DFT results

Calculations on MnCo$_2$Ge$_2$ (manganese cobalt germanide) (P$\bar{3}$m1) with r²SCAN yield a site magnetic moment (max.) of 3.35 μ_B, a magnetisation μ$_{0M}$ of 0.00 T, a magnitude of the spin polarisation P at the Fermi energy of 0.0 % and a min(E$_{non}$-FM) − E$_{FM}$ of -30.8 meV per magnetic atom.
With r²SCAN, we obtain for La$_8$Ni$_8$I$_3$ (lanthanum nickel iodide) (P$\bar{6}$m2) a net magnetization of 0.0 μ_B/atom.
With r²SCAN, we obtain for LaTiSbO6 (P312) an E$_{form}$ of -2.8 eV atom⁻¹.
Calculations on LiMo$_2$S$_4$F (P3m1) with HSE yield a computed smallest valence-to-conduction band separation at the same k-point of 2.07 eV.
With r²SCAN, we obtain for K2NaAlAs2 (Ibam) an average volume per atom of 27 A^3/atom.
Calculations on SiB$_2$O$_5$ (C2) with GGA-PBE yield a crystal density of 1.79 g/cm^3 and an E$_{coh}$ of 6.60 eV atom⁻¹.
With HSE, we obtain for copper diphosphide (P2$_1$/c) a net magnetization of 0.0 μ_B/atom.
Calculations on Na2CdSe2 (Cmc21) with r²SCAN+rVV10 yield a net magnetization of 0.0 μ_B/atom.